CdAg₂SiSe₂Te₂ [No. 42] by r2SCAN meta-GGA -> computed electronic band gap 0.41 eV
NbW₂S₆ [No. 187] by HSE06+D3(BJ) -> computed electronic band gap 0.00 eV
MgIn2S4 [P63mc], +0.5% uniaxial strain along [1-100] by r2SCAN+D3(BJ) -> computed electronic band gap 0.96 eV
Cd3Hg2S3Te2 [I-4m2], +2.4% uniaxial strain along [001], other dimensions held by r2SCAN meta-GGA -> computed electronic band gap 0.17 eV
Nb₃TiP₄ [No. 25] by HSE06 hybrid DFT -> computed electronic band gap 0.00 eV
C₁₃H₁₀N₄S₅ [No. 5], at 2 GPa by DFT-LDA -> computed electronic band gap 0.39 eV
C₄OS₅ [No. 7], at 4 GPa by HSE06+D3 -> computed electronic band gap 2.05 eV
CoMnV₆ [No. 65], Cmmm order by HSE06 hybrid DFT -> computed electronic band gap 0.00 eV
AlAg₆Mg₅ [No. 71], on the lattice of Mg5Ag6In by DFT (PBEsol) -> computed electronic band gap 0.00 eV
NbNO₂F₆ [No. 12], at 1.5 GPa by DD-RSH-CAM -> computed electronic band gap 9.99 eV
C₂₆H₈Br₂F₁₄N₂O₄ [No. 2], at 0.5 GPa by r2SCAN+D3(BJ) -> computed electronic band gap 1.93 eV
Be2Si2NAs3 [C2] by r2SCAN meta-GGA -> computed electronic band gap 1.09 eV
GeSi₃C₃ [No. 160], at 5 GPa by r2SCAN meta-GGA -> computed electronic band gap 0.00 eV
C₅H₅Cl₃Zr [No. 11], at 1.5 GPa by HSE06+D3 -> computed electronic band gap 4.49 eV
Zn₄HgS₂Se₃ [No. 160] by HSE06 hybrid DFT -> computed electronic band gap 1.84 eV
cadmium sulfide [No. 156] by HSE06 hybrid DFT -> computed electronic band gap 2.15 eV; vs measured: CdS (hexagonal): band gap = 2.5 eV (direct, bulk)